Computed values

Q: What does PET-OMAD-S (machine-learned potential) give for WMoSi<sub>4</sub> (P2, #3) (-2.4% (001) biaxial strain)?
A: The strain energy per atom is 23.11 meV atom⁻¹ and the average in-plane stress (tensile positive) is -12.09 GPa.